Calculated properties

With r2SCAN ΔSCF, we obtain for an O atom (neighbours Ga at 1.85 Å (which has 4 O), Ga at 1.90 Å (5 O), In at 2.09 Å (3 O); 3.79 Å from the defect) at an O vacancy holding one H (charge -1; as H on metal; the missing O was bonded to 2 In and 2 Zn; nearest metals In at 1.5 Å, In at 2.1 Å, Zn at 2.5 Å, Zn at 2.6 Å and Ga at 3.9 Å) in amorphous InGaZnO4 of low density (5.24 g/cm³) (remark: not checked against measurements; a learned potential made the glass; metals trap two of the electrons, and in HSE06 such forms are almost never as stable as charge +1; without the cell's charged background, about 0.2 eV higher per unit of positive charge) a ΔBE(O 1s) relative to the O mean in the defect-free film of -0.36 eV. Calculations on wurtzite AlN alloyed with Sc at 37.5% of the cation sites (stress-free, one quasi-random Al30Sc18N48 cell) with r²SCAN yield a longitudinal acoustic velocity along c (open circuit) of 8.58 km s⁻¹. With r²SCAN, we obtain for substitutional F on the O site in amorphous In-Zn-O (In:Zn = 1:3) (at an O site originally bonded to Zn at 1.95 Å, Zn at 2.00 Å, Zn at 2.03 Å, In at 2.05 Å) (remark: a learned potential made the glass; not checked against measurements; one site in one model; in a larger cell the conduction band may take its electrons; includes a lasting rearrangement of the glass) a transition level ε(+1/-1) measured down from the CBM of -1.59 eV. Calculations on Ge-doped antipolar orthorhombic Pbca ZrO2 with 6.25% of the cation sites occupied by Ge (clamped to the polar phase's (111) plane at +1% biaxial strain, in its own lowest orientation, one quasi-random Zr30Ge2O64 cell) with LDA (remark: not checked against measurements) yield a pseudocubic short-axis length of 5.006 Å, a pseudocubic lattice parameter b_pc, with a_pc ≤ b_pc ≤ c_pc of 5.049 Å and a max(a_pc, b_pc, c_pc) of 5.213 Å. Calculations on the reaction O-H* + SiMe3(NMe2) → O-SiMe3* + HNMe2 (first ligand exchange) on Si0.5Ge0.5(100), with OH on each dimer's Si and H on its Ge, on alternate sides of the row (1.22 nm² cell) with r2SCAN+rVV10 (remark: one random arrangement of the alloy) yield a d(H–N) at the TS (bond formed) of 1.04 Å, a d(Si–O) at the TS (bond formed) of 2.31 Å, a d(O–H) at the TS (bond cleaved) of 1.69 Å, a d(Si–N) at the TS (bond cleaved) of 1.90 Å and a lower-bound estimate of the transition structure's imaginary frequency of 98 cm-1. With transition-state theory on rev-vdW-DF2//r2SCAN+rVV10, we obtain for HfCl4 adsorbed on native copper oxide modeled as Cu2O(100) with 5.6 bridging OH nm⁻² (1.43 nm² cell, gas at 10 Pa) (remark: not checked against measurements) a log10 of the equilibrium fractional coverage of the molecular (non-dissociated) precursor state at 250 °C, ignoring its reactions of -1.1. With HSE06, we obtain for one H atom captured by and sitting in an O vacancy of amorphous Ga2O3 (remark: a learned potential made the glass; not checked against measurements) a standard deviation of the per-H reaction energy for H uptake by the vacancy from H2 gas across sites, charge state 0 when empty, +1 when filled, E_F at the conduction band minimum of 0.33 eV and a standard deviation of the per-H reaction energy for H uptake by the vacancy from H2 gas across sites, charge state +2 when empty, +1 when filled, E_F at the conduction band minimum of 0.49 eV. With rev-vdW-DF2, we obtain for the surface reaction H2(ads) → 2 H(ads) on Ir(111) with 1.2 preadsorbed EtCp ligands per nm² (1.61 nm² cell) (remark: this method missed its lab check on clean surfaces' barriers; the saddle is mainly another motion than the bond's breaking; the clean surface's cell may differ in width; the clean surface's value is doubtful) a transition-state energy relative to that on the clean surface, both referenced to the gas phase of 0.04 eV. Calculations on the gas-phase dissociative electron attachment e⁻ + InMe(CF3) → In(CF3)⁻ + CH3 with PBE0-D3(BJ)//ωB97X-D3(BJ) (remark: not checked against measurements) yield a minimum energy thermochemically required for the reaction at 0 K of 0.18 eV. Calculations on the B_i defect in cobalt aluminide (space group Pm-3m) (most stable site, B next to 2 Co and 4 Al) with r²SCAN (remark: run without spin, though r2SCAN would give the crystal moments; rough, from a coarse k-mesh) yield a defect relaxation volume of 12.5 Å^3. Calculations on LaRu2Al2B (space group P4/mmm) (r2SCAN structure) with r²SCAN yield a resistivity–mean free path product for transport along a, constant-λ approximation of 27.3 ×10⁻¹⁶ Ω m², a ρ₀λ product along c (constant mean free path approximation) of 19.4 ×10⁻¹⁶ Ω m² and a resistivity-mean free path product ρλ in the constant-λ approximation (from the orientationally averaged conductivity) of 24.1 ×10⁻¹⁶ Ω m². With transition-state theory with Eckart tunneling on ωB97M-V//ωB97X-D3(BJ), we obtain for the gas-phase reaction HfCl4 + SiF(OSiH3)3 → HfCl3F + SiCl(OSiH3)3 (second reactant: a molecular model of a fluoride; surface modeled: silica) (remark: not checked against measurements; another of the model's groups binds in the highest saddle, which may lie too low) a log10 of the high-pressure-limit rate constant (cm³ molecule⁻¹ s⁻¹) at 100 °C of -22.0, a log10 of the high-pressure-limit rate constant (cm³ molecule⁻¹ s⁻¹) at 200 °C of -20.8, a log10 of the high-pressure-limit rate constant (cm³ molecule⁻¹ s⁻¹) at 300 °C of -20.0 and a log10 of the high-pressure-limit rate constant (cm³ molecule⁻¹ s⁻¹) at 400 °C of -19.3.